Computed values

Crystal & Symmetry & Case & Functional & Principal ¹⁴N hyperfine value (smallest in size) [MHz] & Principal ¹⁴N hyperfine value (middle in size) [MHz] & Principal ¹⁴N hyperfine value (largest in size) [MHz] & Core-polarization part of the isotropic ¹⁴N hyperfine coupling [MHz] \\
\hline
boron nitride & F$\bar{4}$3m & $\mathrm{Mg_{B}}$, charge 0, spin 1/2, about C3v symmetry, nucleus: N with 4 B at 1.56 to 1.57 Å, 2.34 Å from the atom with the most spin, mean of 3 alike & HSE06 & 0.97 & 1.05 & 14.3 & -4.30 \\
w-aluminum nitride & - & $\mathrm{Mn_{Al}}$, charge +2, spin 1, about C3v symmetry, nucleus: N with 1 Mn at 1.81 Å and 3 Al at 1.97 to 1.98 Å, 1.81 Å from the atom with the most spin & HSE06 & -0.52 & -0.52 & -8.54 & 1.52 \\